{"formula": "(001) face of monoclinic HfO2, reconstructed while bare and then modified by replacing O with 2 Cl at 2.8 per nm²", "case": "recoil ejection of HfCl2 from the surface, outward normal recoil on the HfCl2 moiety as a whole, bridging ligands shared with neighbours included, surface coordination 3 Hf-O/2 Cl-Hf, Hf 2.27 Å down from the highest atom, 1.06 nm² surface cell, 0 K", "xc": "r²SCAN molecular dynamics", "remark": "not checked against measurements", "estimated final outward KE of escaped HfCl2O following a recoil of 12.73 eV [eV]": 1.62, "estimated final outward KE of escaped HfCl2O following a recoil of 21.21 eV [eV]": 9.91}
{"formula": "reaction [Mn(C2O4)(H2O)4](aq) ⇌ [Mn(C2O4)(OH)(H2O)3]⁻(aq) + H⁺(aq)", "case": "ligand, in any protonation state: oxalate", "xc": "ωB97M-V/SMD//B3LYP-D4 with no outer waters and a literature proton hydration energy", "remark": "this method missed its lab check; the method's mean absolute error on like measurements is 4.1 log units", "acidity constant pK_a at 25 °C": 11.4, "standard reaction free energy ΔG° at 25 °C [kJ mol⁻¹]": 64.9}